DFT results

tetragonal BiPd6Ca (P4/mmm), point defect Ti_{Ca}, 1 in 4 by MS2 (remark: doubtful: it includes the strain energy of another functional's geometry) → substitution energy E_sub -0.96 eV
monoclinic HgCd3Se2Te2 (Pm), point defect Cl_{Se} (next to 3 Cd and 1 Hg), 1 in 8 by MS-B86bl (remark: doubtful: it includes the strain energy of another functional's geometry) → substitution energy E_sub -0.09 eV
tetragonal Hf2Ge (I4/mcm), point defect Sc_{Hf}, 1 in 16 by HSE06 → substitution energy E_sub 0.27 eV
Ta2VO6 (P42/mnm), Se substituting for O (site 2 of 2), 1 in 24 by HSE06 (remark: not the ground state) → substitution energy E_sub 6.09 eV
tetragonal ordered Cd0.25Zn0.75Se (P-4m2), point defect P_{Se} (next to 4 Zn), 1 in 16 by PBEsol → substitution energy E_sub 1.83 eV
rhombohedral ZnCu2AuY4 (R-3m), point defect Li_{Au}, 1 in 4 by PET-OMat-S (machine-learned potential) → substitution energy E_sub 1.97 eV
triclinic RbICl (P-1), point defect Cs_{Rb}, 1 in 10 by PET-OMat-S (machine-learned potential) → substitution energy E_sub -0.10 eV
rhombohedral VAg3SSe3 (R3m), point defect P_{S}, 1 in 4 by HSE06 (remark: doubtful: it includes the strain energy of another functional's geometry) → substitution energy E_sub 1.81 eV
monoclinic Ni5Nb3Sb5 (C2), point defect Mo_{Nb} (site 1 of 2), 1 in 6 by r2SCAN → substitution energy E_sub 1.62 eV
TaNi9Zn2 (P4/mmm), Mg substituting for Zn, 1 in 8 by PET-OMat-S (machine-learned potential) → substitution energy E_sub 0.16 eV
orthorhombic Al2Ca2O5 (Fmmm), point defect Ga_{Al} (4-fold site), 1 in 8 by r2SCAN → substitution energy E_sub 2.92 eV
Ti2Sn3S6Se4 (P3m1), Bi substituting for Se (site 1 of 4), 1 in 12 by r2SCAN+SOC (remark: doubtful: it includes the strain energy of another functional's geometry) → substitution energy E_sub 1.79 eV